Compound  Space group  Method  Lowest zone-centre optic mode frequency (negative when imaginary) [cm⁻¹]
V2Ti3ZrN6  Pmm2, orthorhombic  GFN1-xTB (tight binding)  123.5